First-principles data

At the PW91 level, AlWMo₂ [Imm2, no. 44] (remark: doubtful: it includes the strain energy of another functional's geometry) shows an energy relative to the composition-weighted average of Mo₃Al and W₃Al in their Immm forms of -10.23 meV atom⁻¹.